DFT results

* α-cristobalite SiO2 cut along the (101) plane and hydroxylated to 4.9 Q³ Si–OH groups per nm², etch step (*O)SiF(CH3)2 + HF(g) + H2O(g) → *OH + H2O(g) + SiF2(CH3)2(g) (HF breaking the last Si-O back bond, with H2O as the proton's relay), in-plane cell area of 1.63 nm²: r2SCAN+rVV10 (remark: not checked against measurements) energy change on co-adsorbing the two unreacted molecules (negative means bound) -1.41 eV, energy of the separated products relative to the separated reactants -0.06 eV, energy of the adsorbed products relative to the separated reactants -1.32 eV, total desorption energy of the two gaseous products 1.25 eV
* Si0.5Ge0.5(100), with OH on each dimer's Si and H on its Ge, on alternate sides of the row, etch step (*GeH)(*Si)2Si(OH) + HF(g) + HF(g) → (*GeH)(*Si)SiF(OH) + *SiH + HF(g) (HF breaking the Si-Si back bond, with a second HF as the proton's relay), at the Si that starts bonded to O at 1.66, Si at 2.35, Si at 2.36 and Ge at 2.47 Å, whose 2.35 Å bond breaks, 1.22 nm² cell: rev-vdW-DF2//r2SCAN+rVV10 (remark: not checked against measurements; one random arrangement of the alloy) energy change on co-adsorbing the two unreacted molecules (negative means bound) -1.36 eV, energy of the separated products relative to the separated reactants -0.50 eV, ΔE on going from isolated reactants to isolated products at the preferred site among those tested -0.93 eV, energy of the adsorbed products relative to the separated reactants -0.99 eV